DFT results

With r2SCAN+rVV10, we obtain for monoclinic potassium platinum chloride (KPtCl$_6$) (C2/c) a minimum Pt–Cl interatomic distance of 2.31 Å and a minimum K–Cl interatomic distance of 3.26 Å.
With r²SCAN, we obtain for Zr6PdSb2 (P-62m) a minimum Zr–Pd interatomic distance of 2.70 Å and a minimum Zr–Sb interatomic distance of 3.00 Å.
With r²SCAN, we obtain for hexagonal hafnium palladium telluride (Hf$_6$PdTe$_2$) (P$\bar{6}$2m) a minimum Hf–Pd interatomic distance of 2.66 Å and a minimum Hf–Te interatomic distance of 2.94 Å.
With r2SCAN+U, we obtain for hexagonal titanium(II) oxide (P$\bar{6}$m2) a minimum Ti–O interatomic distance of 2.15 Å.
Calculations on triclinic Ti$_3$Pd$_6$Sn intermetallic (P$\bar{1}$) with r²SCAN yield a minimum Ti–Pd interatomic distance of 2.66 Å and a minimum Pd–Sn interatomic distance of 2.70 Å.
Calculations on YBrCl2 (C2/m) with r2SCAN+rVV10 yield a minimum Y–Cl interatomic distance of 2.64 Å and a minimum Y–Br interatomic distance of 2.79 Å.
Calculations on tetragonal manganese iron nitride (MnFeN$_2$) (I$\bar{4}$2d) with r²SCAN yield a minimum Mn–N interatomic distance of 1.88 Å and a minimum Fe–N interatomic distance of 1.95 Å.
Calculations on orthorhombic Sr$_3$Cu$_2$Al$_2$ intermetallic (Pbcm) with r²SCAN yield a minimum Cu–Al interatomic distance of 2.63 Å, a minimum Sr–Cu interatomic distance of 3.07 Å and a minimum Sr–Al interatomic distance of 3.15 Å.
With r²SCAN, we obtain for Mg8AgAu2 (Immm) a minimum Mg–Au interatomic distance of 2.81 Å, a distance between nearest magnesium atoms of 2.89 Å and a minimum Mg–Ag interatomic distance of 2.92 Å.
With r²SCAN, we obtain for tetragonal strontium magnesium indium germanide (SrMgInGe$_2$) (I$\bar{4}$m2) a distance between nearest germanium atoms of 2.68 Å, a minimum In–Ge interatomic distance of 2.81 Å, a minimum Mg–Ge interatomic distance of 2.81 Å and a minimum Sr–Ge interatomic distance of 3.41 Å.
With r2SCAN+rVV10, we obtain for Sr3RhBi (C2/m) a distance between nearest rhodium atoms of 2.49 Å, a minimum Sr–Rh interatomic distance of 2.87 Å and a minimum Sr–Bi interatomic distance of 3.34 Å.
Calculations on monoclinic Cu$_4$Zn intermetallic (C2/m) with r²SCAN yield a distance between nearest copper atoms of 2.53 Å and a minimum Cu–Zn interatomic distance of 2.56 Å.
With r2SCAN+rVV10, we obtain for monoclinic PuAgTeSe (C2/m) a minimum Ag–Te interatomic distance of 2.85 Å and a minimum Pu–Se interatomic distance of 2.86 Å.
With r²SCAN, we obtain for orthorhombic YbAuCd intermetallic (Pnma) a minimum Au–Cd interatomic distance of 2.83 Å and a minimum Yb–Au interatomic distance of 3.04 Å.
Calculations on tetragonal Ti$_5$RhZn$_4$ intermetallic (P4/mmm) with r²SCAN yield a minimum Ti–Rh interatomic distance of 2.67 Å and a minimum Ti–Zn interatomic distance of 2.70 Å.
Calculations on cubic CrMn$_2$Ru intermetallic (Fm$\bar{3}$m) with r²SCAN yield a minimum Cr–Mn interatomic distance of 2.61 Å and a minimum Mn–Ru interatomic distance of 2.61 Å.